DFT results

Q: What does DFT-HSE06 give for a nearest-neighbor C_O–Hᵢ pair in low quartz (silicon dioxide) (charge 0, spin 1/2, about C1 symmetry, nucleus: O with 2 Si at 1.60 to 1.62 Å, 2.75 Å from the atom with the most spin)?
A: The isotropic ¹⁷O hyperfine coupling a is -10.9 MHz, the axial ¹⁷O hyperfine coupling b (A∥ = a + 2b) is -3.19 MHz, the quadrupole coupling eQVzz/h of ¹⁷O is -5.04 MHz, the field-gradient asymmetry η is 0.24, the net spin on the atom (in its Voronoi cell) is 0.019 electrons and the net s spin on the atom (in its PAW sphere) is 0.001 electrons.

Q: What does DFT-HSE06 give for the point defect La_Hf in monoclinic hafnia [P2₁/c, #14] (charge +1, spin 1, about C1 symmetry, nucleus: O with 2 Hf at 2.04 to 2.22 Å, 1 O at 2.29 Å and 1 La at 2.34 Å, with the most spin, mean of 2 alike) (remark: a lower, rearranged state exists)?
A: The isotropic ¹⁷O hyperfine coupling a is -30.2 MHz, the axial ¹⁷O hyperfine coupling b (A∥ = a + 2b) is -40.5 MHz, the quadrupole coupling eQVzz/h of ¹⁷O is -8.59 MHz, the field-gradient asymmetry η is 0.21, the net spin on the atom (in its Voronoi cell) is 0.502 electrons and the net s spin on the atom (in its PAW sphere) is 0.011 electrons.